DFT results

Q: What does GGA-PBEsol give for TaNbNi (Fddd)?
A: The lowest optical phonon at the zone centre (negative if imaginary) is 47.90 cm⁻¹.

Task: estimate the GGA-PBEsol result for Sr$_{5}$Ga$_{2}$ (C2/c, no. 15).
Answer: lowest optical phonon at the zone centre (negative if imaginary) 39.69 cm⁻¹

Q: What does PET-OMat-S (machine-learned potential) give for Pd2AuSn4 (R-3m)?
A: The lowest optical phonon at the zone centre (negative if imaginary) is 44.71 cm⁻¹.

Task: estimate the EAM (force field) result for PdAuAg$_{4}$ (C2/m, no. 12).
Answer: lowest optical phonon at the zone centre (negative if imaginary) 84.10 cm⁻¹

Task: estimate the PET-OMat-S (machine-learned potential) result for NbSiC$_{2}$ (Pmn2$_{1}$, no. 31).
Answer: lowest optical phonon at the zone centre (negative if imaginary) 123.1 cm⁻¹

Task: estimate the PET-OMat-S (machine-learned potential) result for TiTa2NbC4 (P4/mmm).
Answer: lowest optical phonon at the zone centre (negative if imaginary) 108.9 cm⁻¹

Q: What does MACE-MPA-0 (machine-learned potential) give for V4WRu (Cmmm)?
A: The lowest optical phonon at the zone centre (negative if imaginary) is 160.9 cm⁻¹.

Q: What does EAM (force field) give for CoAl$_{3}$ (P$\bar{3}$m1, no. 164)?
A: The lowest optical phonon at the zone centre (negative if imaginary) is 145.2 cm⁻¹.

Task: estimate the GGA-PBEsol result for NaTl$_{2}$CrCl$_{6}$ (P$\bar{3}$m1, no. 164).
Answer: lowest optical phonon at the zone centre (negative if imaginary) 10.76 cm⁻¹

Q: What does PET-OMat-S (machine-learned potential) give for Hf$_{3}$VAl$_{2}$C$_{2}$ (P3m1, no. 156)?
A: The lowest optical phonon at the zone centre (negative if imaginary) is 57.20 cm⁻¹.

Task: estimate the GGA-PBEsol result for Zr$_{3}$TaN$_{2}$ (Cmcm, no. 63).
Answer: lowest optical phonon at the zone centre (negative if imaginary) -33.41 cm⁻¹

Q: What does PET-MAD-S 1.6 (machine-learned potential) give for PtPdZn$_{4}$ (C2/m, no. 12)?
A: The lowest optical phonon at the zone centre (negative if imaginary) is 77.67 cm⁻¹.

Task: estimate the SevenNet-0 (machine-learned potential) result for ZrPd2Ag (P4/mmm).
Answer: lowest optical phonon at the zone centre (negative if imaginary) 67.25 cm⁻¹

Task: estimate the MACE-MPA-0 (machine-learned potential) result for NiSnSb (Pmn2$_{1}$, no. 31) (remark: doubtful: it relaxed to a cell whose proportions differ from the given one's by over 8%).
Answer: lowest optical phonon at the zone centre (negative if imaginary) 70.79 cm⁻¹

Task: estimate the GGA-PBEsol result for ZrNbMn$_{4}$ (P$\bar{3}$m1, no. 164).
Answer: lowest optical phonon at the zone centre (negative if imaginary) 89.40 cm⁻¹

Q: What does GGA-PBEsol give for Zn$_{2}$PAt (I$\bar{4}$2d, no. 122)?
A: The lowest optical phonon at the zone centre (negative if imaginary) is 45.10 cm⁻¹.

Task: estimate the SevenNet-0 (machine-learned potential) result for LaCoNiAs$_{2}$ (I$\bar{4}$m2, no. 119).
Answer: lowest optical phonon at the zone centre (negative if imaginary) -51.95 cm⁻¹

Q: What does PET-MAD-S 1.6 (machine-learned potential) give for HfNbCN (P3m1, no. 156)?
A: The lowest optical phonon at the zone centre (negative if imaginary) is 93.24 cm⁻¹.

Q: What does PET-OMat-S (machine-learned potential) give for VRu$_{3}$Ge$_{2}$ (P4/mmm, no. 123)?
A: The lowest optical phonon at the zone centre (negative if imaginary) is 74.15 cm⁻¹.

Task: estimate the GGA-PBEsol result for Nb$_{2}$FePd (P4/mmm, no. 123).
Answer: lowest optical phonon at the zone centre (negative if imaginary) 109.2 cm⁻¹

Q: What does MACE-MPA-0 (machine-learned potential) give for Na$_{2}$TiTeO$_{6}$ (R$\bar{3}$, no. 148)?
A: The lowest optical phonon at the zone centre (negative if imaginary) is 47.69 cm⁻¹.

Task: estimate the GGA-PBEsol result for TiCoGe$_{2}$ (P4/nmm, no. 129).
Answer: lowest optical phonon at the zone centre (negative if imaginary) 92.06 cm⁻¹

Q: What does GGA-PBEsol give for Mo3InS3 (P63/m)?
A: The lowest optical phonon at the zone centre (negative if imaginary) is 35.71 cm⁻¹.

Q: What does GGA-PBEsol give for Y$_{5}$Cu$_{4}$Al (P4/mmm, no. 123)?
A: The lowest optical phonon at the zone centre (negative if imaginary) is 48.58 cm⁻¹.

Q: What does PET-OMat-S (machine-learned potential) give for PdAu$_{3}$In$_{3}$Sn$_{3}$ (P3m1, no. 156)?
A: The lowest optical phonon at the zone centre (negative if imaginary) is 29.31 cm⁻¹.

Q: What does MACE-MPA-0 (machine-learned potential) give for Ba$_{2}$Sr$_{7}$ (P$\bar{3}$m1, no. 164)?
A: The lowest optical phonon at the zone centre (negative if imaginary) is 31.44 cm⁻¹.

Q: What does GGA-PBEsol give for Ti$_{4}$Nb$_{3}$Pt$_{2}$ (P$\bar{3}$m1, no. 164)?
A: The lowest optical phonon at the zone centre (negative if imaginary) is 94.15 cm⁻¹.

Q: What does GGA-PBEsol give for HfTiMoNi (F$\bar{4}$3m, no. 216)?
A: The lowest optical phonon at the zone centre (negative if imaginary) is 173.3 cm⁻¹.

Task: estimate the GGA-PBEsol result for CaIrGaAl (C2/m, no. 12).
Answer: lowest optical phonon at the zone centre (negative if imaginary) 85.91 cm⁻¹

Q: What does GGA-PBEsol give for Hf$_{2}$VC$_{3}$ (I4/mmm, no. 139)?
A: The lowest optical phonon at the zone centre (negative if imaginary) is 133.7 cm⁻¹.

Task: estimate the GGA-PBEsol result for SrCaMgP$_{2}$ (Cmc2$_{1}$, no. 36).
Answer: lowest optical phonon at the zone centre (negative if imaginary) 89.40 cm⁻¹

Task: estimate the GGA-PBEsol result for BeZnTe$_{2}$ (I$\bar{4}$2d, no. 122).
Answer: lowest optical phonon at the zone centre (negative if imaginary) 66.05 cm⁻¹